Computed values

CrMoAg6S8 (Amm2) | OFR2 (remark: doubtful: it includes the strain energy of another functional's geometry) | excess enthalpy over a mechanical mixture of I-42m CrAg3S4 and I-42m MoAg3S4 -22.17 meV per atom